DFT results

hydroxylated wurtzite ZnO(0001) (5.6 bridging OH per nm²) with adsorbed SiHCl3 (coverage 0.92 × 10¹⁴ cm⁻², molecular state) was studied in r2SCAN+rVV10 (remark: the slab has an unscreened polarization field; at best metastable, as a reacted form is lower in r2SCAN+rVV10; a bond of the surface opens), where its energy cost of deforming the surface to its adsorbed geometry equals 1.19 eV, its ΔE_def of the adsorbate equals 2.23 eV, its E_int between the deformed adsorbate and surface equals -5.21 eV, its E_c^nl contribution to E_ads equals -0.41 eV, its change in zero-point vibrational energy on adsorption equals 0.03 eV and its harmonic wavenumber of the highest-frequency adsorbate mode equals 2263 1/cm. Within DFT-HSE06, a cobalt dopant on a tin site in tetragonal rutile stannic oxide (charge -1, spin 2, about D2h symmetry, nucleus: Sn with 6 O at 2.04 to 2.09 Å, 3.15 Å from the atom with the most spin, mean of 2 alike) is found to have a N↑ − N↓ in the atom's Voronoi cell of 0.000 electrons, an integrated s spin density inside the atomic PAW sphere of -0.003 electrons and a f-orbital spin population in the atom's PAW sphere of 0.001 electrons. a single Pt adatom at a close-packed step of V(110) was studied in transition-state theory on r2SCAN+rVV10 with PBEsol's prefactor (remark: this method missed its lab check on barriers; the prefactor is assumed, and may be tenfold off), where its frequency per pathway of exchange descent at the step edge at 25 °C equals 1.8e+07 s⁻¹, its frequency per pathway of exchange descent at the step edge at 100 °C equals 1.7e+08 s⁻¹, its frequency per pathway of exchange descent at the step edge at 250 °C equals 2.2e+09 s⁻¹ and its frequency per pathway of exchange descent at the step edge at 400 °C equals 9.3e+09 s⁻¹. Within HISS, P_In defect near the interface between Al2O3 and In-terminated InP(001) (8.6 Å into the InP from interface 2, the lower cation-terminated (001) face of InP against Al2O3, at a site bonded to 4 P) (remark: one site in one model; the same calculation in HSE06 missed its lab check) is found to have an E(+1/0) − E_V, with E_V of InP of 1.23 eV.